Simulation summary

Within r2SCAN+rVV10, C12H12F6N4Si (P-1) is found to have a mean Bader charge (Si) of 3.41 e, a mean Bader charge (C) of 0.37 e, a mean Bader charge (N) of -1.36 e, a mean Bader charge (H) of 0.23 e and a mean Bader charge (F) of -0.87 e. WFeB2 (Pnma) was studied in r2SCAN, where its sizes of spin moments (with spin-orbit coupling, Fe) equals 1.84 μB. MgIn4Ga (C2/m) was studied in r2SCAN, where its bulk modulus equals 46 GPa. C6H14N4O2 (C2/c) was studied in r2SCAN+rVV10, where its electron mass (along b) equals 3.4 m_e, its electron mass (at 14° from [10−1]) equals 5.5 m_e and its electron mass (at 3° from [101]) equals 9.3 m_e. Within r2SCAN, SrRh4Si3 (P4/mmm) is found to have a plasma frequency of 4.26 eV, a rms Fermi velocity of 5.84 ×10⁵ m/s, a resistivity times mean free path of 16.6 ×10⁻¹⁶ Ω m², a lowest plasma frequency of 4.24 eV, a highest plasma frequency of 4.32 eV and a resistivity times mean free path along best axis of 15.9 ×10⁻¹⁶ Ω m². Na7O2I3 (Cmmm) was studied in r2SCAN+rVV10 shifted to the HSE06 gap, where its onset of direct absorption at 1 per μm equals 3.45 eV, its computed onset above band gap equals 0.06 eV, its onset of direct absorption at 10 per μm equals 4.76 eV, its direct absorption at 589 nm equals 0.00 per μm and its efficiency of an ideal solar cell 0.5 μm thick by direct absorption equals 1.5 %. YRhPdIn (F-43m) was studied in r2SCAN, where its elastic constant (C11) equals 131 GPa, its elastic constant (C12) equals 124 GPa and its elastic constant (C44) equals 48.5 GPa. Within HSE06, K3DySi2O7 (P63/mcm) (remark: 4f levels left out) is found to have a computed least direct gap of 5.32 eV. Within r2SCAN, Ti2Sn (Cmcm) is found to have a states at Fermi level with spin-orbit coupling of 0.68 per eV per atom. FeWO4Cl (P4/nmm) was studied in HSE06, where its computed least direct gap equals 3.65 eV and its computed band gap with spin-orbit coupling equals 3.58 eV. Within r2SCAN+U, AgCrF6 (P-1) is found to have a mean Bader charge (Ag) of 1.34 e, a mean Bader charge (Cr) of 2.34 e and a mean Bader charge (F) of -0.61 e. Within HSE06, Cu3GeO2(PO4)2 (P2_1/m) is found to have a sizes of the largest moments within atomic spheres (Cu) of 0.79 μB. Ti2Ta4W3 (P-3m1) was studied in r2SCAN, where its sizes of spin moments (with spin-orbit coupling, Ti) equals 0.58 μB. Within HSE06, Na2ReCl6 (R-3) is found to have a computed least direct gap of 3.09 eV. C11H10N2O3 (P2_1/m) was studied in r2SCAN+rVV10, where its electron mass (along a) equals 1.3 m_e. Y2Ti2Si2C (I4/mmm) was studied in r2SCAN, where its unscreened plasma energy of free electrons equals 2.24 eV, its least unscreened plasma energy over polarisations equals 2.14 eV, its lowest plasmon equals 16.26 eV, its sunlight absorbed by an opaque piece equals 51 %, its daylight through a 10 nm film equals 24 % and its width of hyperbolic range equals 0.00 eV.